Calculated properties

Pt2AuSn4, (0001)-cut slab, about 9 Å thick (on the ordered crystal's own axes), with Si for the outermost Sn
functional: PBEsol
E_vac − EF: 4.83 eV

monoclinic TaMoS2Se2 (P2/m, monoclinic), atomically thin sheet, 2 layers
functional: HSE06+D3(BJ)
E_vac − EF: 5.67 eV

monoclinic Ni4Au2Sn7(100) (C2/m, monoclinic), 13.2 Å film
functional: PBEsol
E_vac − EF: 4.54 eV

rhombohedral Au3SnBi3(0001) (R-3, rhombohedral), 11.3 Å film
functional: LDA
E_vac − EF: 4.58 eV

tetragonal HfMoSi4(110) (P4/mmm, tetragonal), 9.1 Å film
functional: TM
E_vac − EF: 4.19 eV

rhombohedral MgSc2Au4In(11-20) (R-3m, rhombohedral), 11.7 Å film
functional: HSE06
E_vac − EF: 4.00 eV

tetragonal IrPt3(100) (P4/nmm, tetragonal), 4.1 Å film
functional: PBEsol
E_vac − EF: 5.33 eV

Y3C2 (R-3m), (11-20) surface, 5.4 Å film
functional: r2SCAN
E_vac − EF: 2.85 eV

La2SeSTe4, neutral missing selenium atom (v_Se) in a sheet, 32-atom cell
functional: PBEsol
remark: doubtful
E_vac − EF: 4.50 eV

orthorhombic CsVSe3(110) (C2221, orthorhombic), 19.4 Å film
functional: r2SCAN
E_vac − EF: 3.95 eV

Hf2AlB6 (P6/mmm), (10-10) surface, 4.6 Å film
functional: r2SCAN
E_vac − EF: 4.25 eV

Hf2CSe (P63/mmc), (11-20) surface, 6.8 Å film
functional: HSE06
E_vac − EF: 3.73 eV

rhombohedral Co2AgCu(11-20) (R3m, rhombohedral), 6.5 Å film
functional: r²SCAN+rVV10
E_vac − EF: 4.33 eV

trigonal Sc2O(11-20) (P-3m1, trigonal), 6.4 Å film
functional: vdW-DF3-opt1
E_vac − EF: 3.31 eV

Ti6GaC (R-3), (11-20) surface, 7.7 Å film
functional: HSE06
E_vac − EF: 3.48 eV

hexagonal ScPd2Ga(10-10) (P63/mmc, hexagonal), 11.1 Å film
functional: optB88-vdW
E_vac − EF: 3.94 eV

orthorhombic Ti2CrCN2(001) (Immm, orthorhombic), 13.3 Å film
functional: r²SCAN+rVV10
E_vac − EF: 3.39 eV

Ta4Mo, (001)-cut slab, about 8 Å thick ({100} on the underlying cubic axes)
functional: PBEsol
E_vac − EF: 4.01 eV

MoNi2, (001) film, about 11 Å thick, with Co for the outermost Ni
functional: LDA
E_vac − EF: 4.18 eV

hexagonal TiAg2(10-11) (P6/mmm, hexagonal), 6.7 Å film
functional: r2SCAN
E_vac − EF: 4.40 eV

NbIr8 (I4/mmm), (110) surface, 11.6 Å film
functional: PBEsol
E_vac − EF: 5.37 eV

tetragonal HfTa2Ge2(101) (P4/mbm, tetragonal), 12.5 Å film
functional: vdW-DF3-opt1
E_vac − EF: 4.14 eV

orthorhombic Mg6Sn5Bi(001) (Immm, orthorhombic), 14.5 Å film
functional: PBEsol
remark: doubtful
E_vac − EF: 3.85 eV

orthorhombic AgSn2Bi(001) (Cmcm, orthorhombic), 4.3 Å film
functional: PBEsol
E_vac − EF: 4.46 eV

ZrS2, substitutional vanadium on the zirconium site in a sheet, 11.1% V
functional: r2SCAN
remark: doubtful: the run may have ended in a false, metastable or unconverged electronic or spin state
E_vac − EF: 6.44 eV

tetragonal HfTaSi(100) (P4/nmm, tetragonal), 5.7 Å film
functional: SCAN+rVV10
E_vac − EF: 4.23 eV

Ti2NbRu3 (P4/mmm), (101) surface, 8.7 Å film
functional: r²SCAN+SOC
E_vac − EF: 3.81 eV

tetragonal Ti6IrCo(100) (I4/mmm, tetragonal), 8.5 Å film
functional: r2SCAN
remark: doubtful
E_vac − EF: 4.11 eV

monoclinic V5Pd(110) (C2/m, monoclinic), 11.4 Å film
functional: WC
E_vac − EF: 3.31 eV

hexagonal Zr3PtCu2Al3(10-10) (P-62m, hexagonal), 11.4 Å film
functional: r²SCAN+SOC
E_vac − EF: 3.28 eV

tetragonal Ti4SiBi2(101) (I4/mcm, tetragonal), 6.6 Å film
functional: r2SCAN
E_vac − EF: 3.78 eV

orthorhombic Ca3Ag2Zn(100) (Cmmm, orthorhombic), 7.7 Å film
functional: HSE06
E_vac − EF: 2.81 eV